Simulation summary

- CaHfO₆PbZr (F4̄3m, #216): PBE conduction-band effective mass 0.39 m_0
- boron nitride (P6̄m2, #187), +4.5% biaxial strain in the (0001) plane: vdW-DF (remark: doubtful) conduction-band effective mass 1.22 m_0
- barium titanium lead oxide Ba₂TiPbO₆ (Amm2, #38): PBEsol conduction-band effective mass 0.58 m_0
- ordered Sc₀.₆In₀.₄N (Immm, #71): PBEsol (remark: doubtful) conduction-band effective mass 0.46 m_0
- SrCaZr2O6 (Imm2): PBE conduction-band effective mass 0.72 m_0
- scandium niobate (P4̄m2, #115): r2SCAN (remark: doubtful) conduction-band effective mass 0.68 m_0
- GaAlO3, sheet: LAK conduction-band effective mass 0.40 m_0
- Hf₃S₅Se, free-standing 2D crystal, +1.5% biaxial strain in its plane: LDA conduction-band effective mass 0.41 m_0
- calcite-type scandium borate: PBE conduction-band effective mass 1.56 m_0
- magnesium chromate (Cmcm, #63), -1% uniaxial strain along [001]: PBEsol conduction-band effective mass 2.71 m_0
- Ge₃O₈Zn₅ (Cm, #8): LDA conduction-band effective mass 0.17 m_0
- K3SbTe4 (R3c), -2.4% uniaxial strain along [11-20], other dimensions held: PW91 conduction-band effective mass 0.43 m_0
- B6N5P (Cm): LDA conduction-band effective mass 0.43 m_0
- HfO₈SiZr₂ (Pm, #6): rSCAN conduction-band effective mass 0.72 m_0
- Ba2AsTaO6 (Fm-3m): PBE conduction-band effective mass 0.63 m_0
- scandium copper indium oxide ScCu₂InO₄ (C2/m, #12): r2SCAN conduction-band effective mass 0.53 m_0